First-principles data

With one-shot HSE06 on r2SCAN+rVV10 orbitals and geometries, we obtain for a freestanding ZrO2 membrane with (-111) faces and 6 cation layers, derived from the monoclinic P21/c polymorph (with 2 H2O taken up on each face, doped with 2 N for O and 1 O vacancy per 44 Å² cell, dopants in the outermost cation layer) (remark: the same calculation in r2SCAN+rVV10 missed its lab check) a dopant segregation energy with respect to the film centre (negative if favourable) of -1.906 eV per N.